{"formula": "ZnRu2Ba3O9", "sg": "P-3m1", "case": "Re_Ru center, 1 in every 4 substituted", "xc": "r²SCAN", "average DOS within approximately ±0.4 eV of the Fermi level [states/eV per atom]": 0.490}
{"formula": "Zr5P2S4", "sg": "R-3m", "case": "C_P center, 1 in every 6 substituted", "xc": "r2SCAN+D3(BJ)", "ΔE_sub [eV]": 1.16}
{"formula": "Mn3CoSi", "sg": "P213", "case": "(001) surface, 9.0 Å film", "xc": "PBEsol", "remark": "doubtful: the cells may be in different spin or electronic states, so their differences needn't come from the stated change", "average DOS within approximately ±0.2 eV of the Fermi level [states/eV per atom]": 1.064, "spin polarization near the Fermi level [%]": -1.98}
{"formula": "ordered Mg0.5Hg0.5Se", "sg": "Pmn21", "case": "neutral O_i center, 32 atoms per supercell, pure elements as reference", "xc": "MACE-MPA-0 (machine-learned potential)", "E_form [eV]": -1.00}